DFT results

* As1 P4 S3 Y8 (R-3m, No. 166): r2SCAN interband ε_2 at 3 eV 7.1, interband ε_2 at 5 eV 7.8
* Ag3 Zn1 (P4/mmm, No. 123): r2SCAN volume per atom 16.4 Å³ per atom
* Ge1 Rh5 Sn2 (Pbam, No. 55): r2SCAN CIE 1976 lightness 81, CIE a* 0.00, CIE 1976 b* coordinate 6, chroma C* 6
* ordered CoSb0.25As0.75 (Pm, No. 6): r2SCAN C46 -0.6 GPa
* Au2 Mg3 Rh1 Y3 (P-62m, No. 189): r2SCAN zz component of the Rh electric-field-gradient tensor in its principal axis system 1.23 ×10²¹ V/m², EFG asymmetry parameter η at the Rh site 0.00
* Gd1 Ge1 Ni2 Si1 (I4mm, No. 107): r2SCAN occupation n_4s per Ge atom 1.4, centroid of the occupied Ge 4s PDOS (E_F = 0) -9.36 eV, occupation n_4p per Ge atom 3.1, centroid of the occupied Ge 4p PDOS (E_F = 0) -3.50 eV, occupation n_3p per Si atom 3.0, centroid of the occupied Si 3p PDOS (E_F = 0) -3.62 eV
* Y5IrCu4 (P4/mmm): r2SCAN product of resistivity and electron mean free path along the least favourable axis 20.4 ×10⁻¹⁶ Ω m²
* Ba2 Fe10 Ni1 O22 Sn2 (P-3m1, No. 164): r2SCAN+U theoretical E_gap 1.80 eV
* N2 Te1 Zr2 (Immm, No. 71): r2SCAN theoretical E_gap 0.69 eV
* YPt2In7 (I4/mmm): r2SCAN reflectivity for light of wavelength 450 nm 67 %, reflectivity for light of wavelength 550 nm 62 %, reflectivity for light of wavelength 633 nm 60 %, reflectivity for light of wavelength 650 nm 60 %
* C12H10BiBr3N2 (P-1, No. 2): r2SCAN+rVV10 volume per atom 12.9 Å³ per atom
* Ag1 Pd12 Zr3 (P4/mmm, No. 123): r2SCAN interband ε_2 at 0.5 eV 28, interband ε_2 at 0.75 eV 27, interband ε_2 at 1 eV 13, interband ε_2 at 1.25 eV 9.5, interband ε_2 at 1.5 eV 17, interband ε_2 at 2 eV 41
* Ag1 P1 S4 (P-1, No. 2): r2SCAN+rVV10 theoretical E_g (direct) 0.93 eV
* Pd1 Sn1 Tb1 (Pnma, No. 62): r2SCAN product of resistivity and electron mean free path along the least favourable axis 26.2 ×10⁻¹⁶ Ω m²
* As2 La1 Li3 (P-3m1, No. 164): r2SCAN ∂E_g/∂p -32.1 meV/GPa, theoretical change in band gap per unit volumetric strain 1.72 eV, theoretical hydrostatic deformation potential of the lowest direct gap (dE/d ln V) 1.77 eV, bulk modulus of elasticity 53.7 GPa
* Al1 La2 Pd2 (Immm, No. 71): r2SCAN occupation n_5d per La atom 2.1, centroid of the occupied La 5d PDOS (E_F = 0) -2.13 eV, occupation n_4f per La atom 0.2, centroid of the occupied La 4f PDOS (E_F = 0) -1.89 eV, occupation n_4d per Pd atom 9.2, centroid of the occupied Pd 4d PDOS (E_F = 0) -3.43 eV